Calculated properties

ωB97M-V//r²SCAN+rVV10 with a CCSD(T) cluster correction run on Si(111):H with one H per top Si, etch step (*Si)3SiH + H2O(g) → (*Si)3Si(OH) + H2(g) (H2O replacing H), periodic surface cell, 1.15 nm² in area (remark: r2SCAN+rVV10 missed its lab check on barriers) finished: energy barrier from the adsorbed state = 1.79 eV, ETS relative to the separated reactants = 1.69 eV, activation energy of the reverse reaction, measured from the adsorbed products = 2.26 eV, overall barrier including desorption (largest rise from any state to a later one) = 1.79 eV
HSE06-D3(BJ)//r²SCAN+rVV10 with a ωB97M-V cluster correction run on fluorine-terminated (0001) surface of α-quartz SiO2 (9.7 F atoms per nm²), etch step (*O)2SiF2 + CF2(g) → (*O)SiF2-CF2-*O (CF2 inserting into the Si-O back bond), simulation box with 1.44 nm² in-plane area (remark: r2SCAN+rVV10 missed its lab check on barriers) finished: activation energy Ea with respect to the adsorbed reactant state = 1.06 eV, ETS (relative to separated reactants) = 0.86 eV, Ea,rev = 1.20 eV, overall reaction barrier, taken as the greatest climb from any state to one after it = 1.06 eV